crystal  system  method  remark  s-like net spin within the atom's PAW radius [electrons]  p-orbital spin population in the atom's PAW sphere [electrons]  net spin of d character in the atom's projector augmented-wave sphere [electrons]
amorphous InGaZnO4 of low density (5.24 g/cm³)  In atom (neighbours O at 2.05, 2.08, 2.19, 2.19 and 2.20 Å; nearest metal Zn at 3.03 Å; 4.69 Å from the defect) at an O vacancy (charge +1; the missing O was bonded to 2 Ga and 1 Zn; nearest metals Ga at 1.8 Å, Zn at 2.1 Å, Ga at 2.5 Å, In at 3.4 Å and In at 3.7 Å)  LAK on r²SCAN geometries  a learned potential made the glass; this form is never the stable one in HSE06  0.001  0.000  0.001